Calculated properties

Hg2Zn3Se4Te (R3m), -0.5% equibiaxial strain in (0001) | Hartree-Fock | volume per atom: 28.8 Å^3/atom
chalcopyrite MgSiAs2 (I-42d) | r2SCAN+rVV10 | volume per atom: 23.2 Å^3/atom